Calculated properties

| Compound | Case | Theory | Remark | Result |
|---|---|---|---|---|
| Ru(0001) with 1.0 Cl per nm² on its terrace | etch step *RuCl3 + *Cl → RuCl4(g) (the Ru is an adatom, and takes Cl from the terrace), 1.01 nm² cell | r2SCAN+rVV10 | not checked against measurements; a structure isn't fully relaxed; the initial surface has a lower form; the open-shell product is less sure | energy of reaction with the products at infinite separation 6.44 eV |
| surface reaction MoO2I2(ads) + BH2(ads) → MoO2I(ads) + BH2I(ads) on Mo(321) | - | r2SCAN+rVV10//rev-vdW-DF2 | this method puts whole depositions too far uphill | ΔE of reaction with adsorbates at infinite separation 1.32 eV |